DFT results

| Formula | Space group | System | Functional | Remark | ²⁹Si A-tensor principal component of least magnitude [MHz] | Intermediate-magnitude principal value of the ²⁹Si hyperfine tensor [MHz] | Silicon-29 hyperfine interaction along the principal axis of strongest coupling [MHz] |
|---|---|---|---|---|---|---|---|
| diamond cubic Si | No. 227 | defect pair of an Au substitutional and a Sn substitutional, charge +1, spin 1, about C3v symmetry, nucleus: Si with 4 Si at 2.36 to 2.37 Å, 5.73 Å from the atom with the most spin, mean of 3 alike | HSE | the ground state is unsure; the isotropic part lacks core polarization | -4.01 | -4.21 | -9.17 |